First-principles data

We ran DFT (PBEsol) on the lanthanum aluminum germanide LaAl2Ge2 in P-3m1, #164 ((0001) plane strained biaxially by +1.5%, remaining dimensions unchanged) and found that its mean density of states in a window of roughly ±0.2 eV centred on EF is 0.364 states/eV per atom, its strain energy per atom is 4.923 meV/atom and its direction-averaged in-plane stress σip (positive for tension) is 2.201 GPa.
We ran rev-vdW-DF2 on intermetallic Li2AgPb in F-43m, #216 and found that its bulk modulus is 39 GPa.